Calculated properties

With BEEF-vdW, we obtain for the (010) surface of CaY$_5$Se$_6$ [C2/m] (film 18.1 angstroms in thickness) an E$_{vac}$ − E$_F$ of 3.2 eV.
With HSE06@PBE, we obtain for SnZnSSe [R3m] a calculated VBM–CBM gap of 1.4 eV.